SrF2 (strontium difluoride) in Fm-3m, CaF2-type, under pure shear stress on (111) along [11-2]; r2SCAN (remark: past the first instability in r2SCAN); shortest Sr-F distance (among the unstrained crystal's neighbours, at the highest stress) 2.41 Å; longest Sr-F distance (among the unstrained crystal's neighbours, at the highest stress) 2.83 Å; shortest F-F distance (among the unstrained crystal's neighbours, at the highest stress) 2.47 Å; longest F-F distance (among the unstrained crystal's neighbours, at the highest stress) 3.24 Å